Simulation summary

We ran HSE06 on r²SCAN geometries on an In atom (bonded to 6 O; 3.83 Å from the defect) at interstitial H (charge -1; as H on metal; nearest metals Zn at 1.6 Å, In at 1.9 Å, Zn at 2.4 Å, Zn at 2.7 Å and In at 2.8 Å) in a-InZnO (In:Zn = 1:1) (remark: such values missed their lab check, which had only other elements; a learned potential made the glass; usually not the lowest form at this charge) and found that its quadrupole coupling C_Q of ¹¹⁵In is -251 MHz.